Relaxed structures from a DFT study of interstitial Zn in GeSi3 (P-4m2)

They can include metastable forms and reference structures, such as a clean host or a free molecule. Learned potentials proposed many of the starting structures, and made any amorphous part.

A periodic cell (Ge12Si36Zn, charge +2), relaxed in r2SCAN:
49
Lattice="-3.8855 -7.7711 -5.4926 3.8855 -7.7711 5.4926 -7.7711 3.8855 5.4926" pbc="T T T"
Zn -3.899 -7.766 -2.731
Si -5.852 -5.81 -2.746
Si -1.965 -11.665 -1.411
Si -5.813 -3.872 -1.406
Si -1.97 -3.88 -1.416
Si -5.928 -7.768 -1.338
Si -1.851 -7.773 -1.338
Ge -7.76 -3.888 -0.016
Ge -3.887 -3.875 0.01
Ge -3.888 -7.775 0.053
Si -0.007 -13.521 1.329
Si 0 -2.013 1.332
Si -3.884 -9.744 1.411
Si 0.005 -9.72 1.43
Si -7.758 -5.803 1.401
Si -3.882 -5.804 1.404
Si 0 -5.829 1.427
Si -7.755 -1.957 1.377
Si -3.896 -1.928 1.386
Si -5.826 -9.715 2.746
Si -9.697 -5.837 2.746
Si -5.823 -5.836 2.748
Si -5.83 -1.951 2.743
Si -1.963 -1.955 2.75
Si -9.694 -1.939 2.734
Si -1.944 -9.706 2.751
Si -1.948 -5.831 2.753
Si -5.8 -11.658 4.069
Si -5.798 -7.778 4.072
Si -1.952 -7.771 4.087
Si 1.911 -7.775 4.079
Si -5.797 -3.891 4.069
Si -1.926 -3.896 4.095
Si -5.829 0.002 4.052
Ge -7.762 -7.689 5.428
Ge -7.776 -0.079 5.435
Ge -3.882 -7.774 5.501
Ge -0.014 -7.772 5.486
Ge -3.871 -3.892 5.488
Ge 0.004 -3.897 5.505
Ge -7.671 -3.89 5.552
Ge -3.985 -0.007 5.57
Si -3.88 -5.831 6.881
Si -0.012 -5.846 6.881
Si -3.882 -1.975 6.906
Si -5.809 -5.826 8.235
Si -1.947 -5.822 8.229
Si -5.821 -1.945 8.242
Ge -3.885 -3.881 10.93
